β-lithium gallium oxide (010) surface, terminated by LiGaO2 over LiGaO2, from the bulk band edges by HSE06 => VBM depth below vacuum 7.9 eV
orthorhombic dibarium diphosphate (011) surface, terminated by a half-occupied layer of Ba over O, from the bulk band edges by HSE06 => VBM depth below vacuum 6.0 eV
Y2TiVO6 (space group P21/c), (001) surface, ending in half a plane of Y2O2 over 2 O, TiV, 2 O, Y2O2 and 2 O, from the bulk band edges by HSE06 => VBM depth below vacuum 2.3 eV
BeMgP4Si2 (100) surface (space group I-4, tetragonal), terminated by 2 P over MgBeSi2, from the bulk band edges by HSE06 => VBM depth below vacuum 5.8 eV